Computed values

transition-state theory on rev-vdW-DF2//r²SCAN+rVV10 run on bare TiN(100) surface, reaction [C6H6N]* + Ru(cymene)(chd) → [C6H6N]Ru(cymene)* + chd (Ru(cymene)(chd) = (1,3-cyclohexadiene)(p-cymene)ruthenium) at a full inhibitor layer of aniline (bound by aniline → C6H6N* + ½ H2; 4.5 per nm²), 1.78 nm² slab cell, gas phase at 10 Pa (remark: not checked against measurements; from a constrained structure, not a true saddle; the final products' energy is unknown; with estimated vibrations) finished: log₁₀ of the net reaction rate per surface site (s⁻¹) at 150 °C, side reactions ignored = -74.9, log₁₀ of the net reaction rate per surface site (s⁻¹) at 250 °C, side reactions ignored = -61.1, log₁₀ of the net reaction rate per surface site (s⁻¹) at 350 °C, side reactions ignored = -51.6
transition-state theory on r²SCAN+rVV10 run on bare W(110), reaction [C8H18O3P]H* + MoCl5 → [C8H18O3P]MoCl4* + HCl at a full inhibitor layer of octylphosphonic acid (bound by OctPO3H2 → PC8H18O3* + ½ H2; 5.4 per nm²), 1.48 nm² cell, gas at 10 Pa (remark: not checked against measurements; each molecule is taken to wait as the bound ion; from a constrained structure, not a true saddle; the adsorbed precursor is ionized, so this holds only at about one per cell; the final products' energy is unknown; with estimated vibrations) finished: log₁₀ of the net reaction rate per surface site (s⁻¹) at 250 °C, side reactions ignored = -19.0, log₁₀ of the net reaction rate per surface site (s⁻¹) at 400 °C, side reactions ignored = -13.4, log₁₀ of the net reaction rate per surface site (s⁻¹) at 550 °C, side reactions ignored = -11.2
transition-state theory on rev-vdW-DF2//r²SCAN+rVV10 run on Si0.5Ge0.5(100)-2×1 surface with one hydrogen atom bonded to each end of every dimer, reaction Ru(dmbd)(CO)3 → Ru(dmbd)(CO)2* + CO (Ru(dmbd)(CO)3 = tricarbonyl(2,3-dimethylbutadiene)ruthenium), 1.22 nm² slab cell, gas phase at 10 Pa (remark: this method missed its lab check on sticking probabilities; one random arrangement of the alloy; with estimated vibrations) finished: log₁₀ of the net reaction rate per surface site (s⁻¹) at 150 °C, side reactions ignored = -13.4, log₁₀ of the net reaction rate per surface site (s⁻¹) at 250 °C, side reactions ignored = -10.9, log₁₀ of the net reaction rate per surface site (s⁻¹) at 350 °C, side reactions ignored = -9.1, log₁₀ of the net reaction rate per surface site (s⁻¹) at 450 °C, side reactions ignored = -7.9
transition-state theory on rev-vdW-DF2//r²SCAN+rVV10 run on Si(100)-(2×1):Cl with one Cl per dimer atom, reaction RuO4 → RuO3* + O* (opening one of the surface's Si-Si bonds, with one of its O inserted into a bond of the surface), 1.18 nm² slab cell, gas phase at 10 Pa (remark: this method missed its lab check on sticking probabilities; a higher saddle may lie on the way; a lower, reacted state exists; a structure isn't fully relaxed; other bonds change too; the product isn't quite the equation's) finished: log₁₀ of the net reaction rate per surface site (s⁻¹) at 150 °C, side reactions ignored = 4.3, log₁₀ of the net reaction rate per surface site (s⁻¹) at 250 °C, side reactions ignored = 4.3, log₁₀ of the net reaction rate per surface site (s⁻¹) at 350 °C, side reactions ignored = 4.2, log₁₀ of the net reaction rate per surface site (s⁻¹) at 450 °C, side reactions ignored = 4.2
transition-state theory on HSE06-D3(BJ)//r²SCAN+rVV10 run on methylated amorphous SiO2 (a model of SiOCH), with 2.8 Si-CH3 and 1.4 OH per nm², carrying the product of O-H* + Mo(cht)(CO)3 → O-Mo(CO)3(cht·H)*, reaction Mo(CO)3(cht·H)* + H2 → Mo(CO)2(cht·H)(H2)* + CO, 1.45 nm² cell, gas at 10 Pa (remark: not checked against measurements; an unconfirmed saddle; one patch of a glass that a learned potential made; the ligand could probably leave far faster unaided; the precursor's own reaction is doubtful; the slab may have a lower form; with estimated vibrations) finished: log₁₀ of the net reaction rate per surface site (s⁻¹) at 150 °C, side reactions ignored = -8.1, log₁₀ of the net reaction rate per surface site (s⁻¹) at 250 °C, side reactions ignored = -6.1, log₁₀ of the net reaction rate per surface site (s⁻¹) at 350 °C, side reactions ignored = -4.8, log₁₀ of the net reaction rate per surface site (s⁻¹) at 450 °C, side reactions ignored = -3.8
transition-state theory on ωB97M-V//r²SCAN+rVV10 run on OH-terminated monoclinic HfO2(-111) (2.3 terminal and 2.3 bridging OH nm⁻²), reaction O-H* + Ru(dmbd)(CO)3 → O-Ru(CO)3(dmbd·H)* (Ru(dmbd)(CO)3 = tricarbonyl(2,3-dimethylbutadiene)ruthenium), 1.31 nm² slab cell, gas phase at 10 Pa (remark: r2SCAN+rVV10 missed its lab check on sticking probabilities; a lower path may exist; the product can fall back, so it assumes a further step that takes 1 s; with estimated vibrations) finished: log₁₀ of the net reaction rate per surface site (s⁻¹) at 150 °C, side reactions ignored = -12.4, log₁₀ of the net reaction rate per surface site (s⁻¹) at 250 °C, side reactions ignored = -12.1, log₁₀ of the net reaction rate per surface site (s⁻¹) at 350 °C, side reactions ignored = -12.8, log₁₀ of the net reaction rate per surface site (s⁻¹) at 450 °C, side reactions ignored = -13.2
transition-state theory on optB88-vdW//r²SCAN+rVV10 run on amorphous Si2N2O with 1.7 NH2, 3.4 OH and 3.4 NH per nm², reaction O-[C3H9Si]* + Ru(EtCp)2 → O-Ru(EtCp)* + [C3H9Si]EtCp (Ru(EtCp)2 = bis(ethylcyclopentadienyl)ruthenium) at a full inhibitor layer of (dimethylamino)trimethylsilane (bound by SiMe3(NMe2) + H* → SiC3H9* + C2H7N; 2.5 per nm²), 1.18 nm² cell, gas at 10 Pa (remark: not checked against measurements; from a constrained structure, not a true saddle; its edge-sharing tetrahedra may be unusually reactive; one patch of a glass that a learned potential made; the final products' energy is unknown; the slab has a lower form; with estimated vibrations) finished: log₁₀ of the net reaction rate per surface site (s⁻¹) at 150 °C, side reactions ignored = -55.7, log₁₀ of the net reaction rate per surface site (s⁻¹) at 250 °C, side reactions ignored = -45.4, log₁₀ of the net reaction rate per surface site (s⁻¹) at 350 °C, side reactions ignored = -38.3
transition-state theory on rev-vdW-DF2//r²SCAN+rVV10 run on amorphous WO3 with an OH density of 4.1 nm⁻², as a model of native W oxide, reaction O-H* + MoCl5 → O-MoCl4* + HCl at a full inhibitor layer of 3-hexyne (bound by hexyne + H* → C6H11*; 2.7 per nm²), less one molecule per cell,, 1.46 nm² slab cell, gas phase at 10 Pa (remark: not checked against measurements; from a constrained structure, not a true saddle; one patch of a glass that a learned potential made; the products lie above the transition state; with estimated vibrations) finished: log₁₀ of the net reaction rate per surface site (s⁻¹) at 250 °C, side reactions ignored = -3.1, log₁₀ of the net reaction rate per surface site (s⁻¹) at 400 °C, side reactions ignored = -2.4, log₁₀ of the net reaction rate per surface site (s⁻¹) at 550 °C, side reactions ignored = -2.0
transition-state theory on r²SCAN+rVV10 run on wz-CoO(0001) with 5.7 bridging OH nm⁻², as a model of the native oxide on cobalt, reaction C2H5O* → C2H4 + OH* at a full inhibitor layer of ethanol (bound by EtOH + OH* → C2H5O* + H2O; 5.7 per nm²), supercell area of 1.40 nm² (remark: this method missed its lab check on layers' densities and losses; the initial surface has a lower form; the loss may only thin the layer; the reference surface relaxed to a lower form; with estimated vibrations) finished: log₁₀ of the net reaction rate per surface site (s⁻¹) at 150 °C, side reactions ignored = -10.0, log₁₀ of the net reaction rate per surface site (s⁻¹) at 250 °C, side reactions ignored = -5.5, log₁₀ of the net reaction rate per surface site (s⁻¹) at 350 °C, side reactions ignored = -2.4, log₁₀ of the net reaction rate per surface site (s⁻¹) at 450 °C, side reactions ignored = -0.2
transition-state theory on optB88-vdW//r²SCAN+rVV10 run on bare Cu(111), reaction [C4H3S]* + Ru(tmm)(CO)3 → [C4H3S]Ru(tmm)(CO)2* + CO (Ru(tmm)(CO)3 = tricarbonyl(trimethylenemethane)ruthenium) at a full inhibitor layer of thiophene (bound by thiophene → C4H3S* + ½ H2; 4.7 per nm²), 1.48 nm² cell, gas at 10 Pa (remark: not checked against measurements; a higher saddle may lie on the way; from a constrained structure, not a true saddle; other bonds change too; the constraint may raise the top; with estimated vibrations) finished: log₁₀ of the net reaction rate per surface site (s⁻¹) at 150 °C, side reactions ignored = -21.4, log₁₀ of the net reaction rate per surface site (s⁻¹) at 250 °C, side reactions ignored = -17.6, log₁₀ of the net reaction rate per surface site (s⁻¹) at 350 °C, side reactions ignored = -14.9
transition-state theory on HSE06-D3(BJ)//r²SCAN+rVV10 run on La2O3(0001) (hexagonal, hydroxylated, 10.0 OH/nm²), reaction O-H* + HfCl4 → O-HfCl3* + HCl at a full inhibitor layer of aniline (bound by aniline + OH* → C6H6N* + H2O; 3.3 per nm²), less one molecule per cell,, 1.20 nm² slab cell, gas phase at 10 Pa (remark: not checked against measurements; from a constrained structure, not a true saddle; the slab has a lower form; the surface has many forms, and lower ones may exist; the true top may be higher; with estimated vibrations) finished: log₁₀ of the net reaction rate per surface site (s⁻¹) at 150 °C, side reactions ignored = 4.2, log₁₀ of the net reaction rate per surface site (s⁻¹) at 250 °C, side reactions ignored = 4.1, log₁₀ of the net reaction rate per surface site (s⁻¹) at 350 °C, side reactions ignored = 4.1
transition-state theory on r²SCAN+rVV10 run on hydroxylated monoclinic ZrO2(-111), with 4.5 bridging OH per nm², carrying the product of O-H* + Mo(NtBu)2(NMe2)2 → O-Mo(NtBu)2(NMe2)* + HNMe2, reaction Mo(NtBu)2(NMe2)* + H2 → MoH(NtBu)2* + HNMe2, 1.33 nm² slab cell, gas phase at 10 Pa (remark: not checked against measurements) finished: log₁₀ of the net reaction rate per surface site (s⁻¹) at 150 °C, side reactions ignored = -16.5, log₁₀ of the net reaction rate per surface site (s⁻¹) at 250 °C, side reactions ignored = -12.8, log₁₀ of the net reaction rate per surface site (s⁻¹) at 350 °C, side reactions ignored = -10.3, log₁₀ of the net reaction rate per surface site (s⁻¹) at 450 °C, side reactions ignored = -8.6
transition-state theory on ωB97M-V//r²SCAN+rVV10 run on a-Si3N4 slab terminated by NH2 (4.3 nm⁻²) and NH (4.3 nm⁻²), reaction N-H* + Hf(NMe2)4 → N-Hf(NMe2)3* + HNMe2 (Hf(NMe2)4 = tetrakis(dimethylamido)hafnium) at a full inhibitor layer of 1,2-ethanedithiol (bound by ethanedithiol + NH2* → C2H5S2* + NH3; 3.4 per nm²), 1.16 nm² slab cell, gas phase at 10 Pa (remark: not checked against measurements; an unconfirmed saddle; its edge-sharing tetrahedra may be unusually reactive; one patch of a glass that a learned potential made; the reference layer relaxed to a lower form; the separated products may be too high; the slab has a lower form; with estimated vibrations) finished: log₁₀ of the net reaction rate per surface site (s⁻¹) at 150 °C, side reactions ignored = -20.1, log₁₀ of the net reaction rate per surface site (s⁻¹) at 250 °C, side reactions ignored = -17.5, log₁₀ of the net reaction rate per surface site (s⁻¹) at 350 °C, side reactions ignored = -15.8
transition-state theory on r²SCAN+rVV10 run on bare WC(0001), ending in W, reaction Mo(CO)6 → Mo(CO)5* + CO*, 0.88 nm² cell, gas at 10 Pa (remark: this method missed its lab check on sticking probabilities; a lower path may exist; with estimated vibrations) finished: log₁₀ of the net reaction rate per surface site (s⁻¹) at 150 °C, side reactions ignored = -43.7, log₁₀ of the net reaction rate per surface site (s⁻¹) at 250 °C, side reactions ignored = -32.7, log₁₀ of the net reaction rate per surface site (s⁻¹) at 350 °C, side reactions ignored = -25.2, log₁₀ of the net reaction rate per surface site (s⁻¹) at 450 °C, side reactions ignored = -19.8
transition-state theory on rev-vdW-DF2//r²SCAN+rVV10 run on disordered RuO2 layer on Ru(0001), with 3.8 OH per nm² (a model of ruthenium's native oxide), reaction Ru(acac)3 → C15H20O6Ru* + H* (by C-H scission; Ru(acac)3 = tris(acetylacetonato)ruthenium), 1.57 nm² slab cell, gas phase at 10 Pa (remark: this method missed its lab check on sticking probabilities; a by-product's leaving isn't counted; a product has no bond to the surface, and might desorb; its electronic state is in doubt; one patch of a glass that a learned potential made; the product can fall back, so it assumes a further step that takes 1 s; with estimated vibrations) finished: log₁₀ of the net reaction rate per surface site (s⁻¹) at 150 °C, side reactions ignored = -8.4, log₁₀ of the net reaction rate per surface site (s⁻¹) at 250 °C, side reactions ignored = -10.2, log₁₀ of the net reaction rate per surface site (s⁻¹) at 350 °C, side reactions ignored = -11.3, log₁₀ of the net reaction rate per surface site (s⁻¹) at 450 °C, side reactions ignored = -12.2
transition-state theory on rev-vdW-DF2//r²SCAN+rVV10 run on bare ruthenium(0001), reaction Ru(tmm)(CO)3 → Ru(tmm)(CO)2* + CO* (Ru(tmm)(CO)3 = tricarbonyl(trimethylenemethane)ruthenium) at a full inhibitor layer of 1-octanethiol (bound by OctSH → C8H17S* + ½ H2; 5.7 per nm²), less one molecule per cell,, 1.57 nm² slab cell, gas phase at 10 Pa (remark: not checked against measurements; from a constrained structure, not a true saddle; the inhibitors move aside, over an unknown barrier; the reference layer relaxed to a lower form; the top may be a constrained point on the way into the layer; with estimated vibrations) finished: log₁₀ of the net reaction rate per surface site (s⁻¹) at 150 °C, side reactions ignored = -15.6, log₁₀ of the net reaction rate per surface site (s⁻¹) at 250 °C, side reactions ignored = -13.0, log₁₀ of the net reaction rate per surface site (s⁻¹) at 350 °C, side reactions ignored = -11.1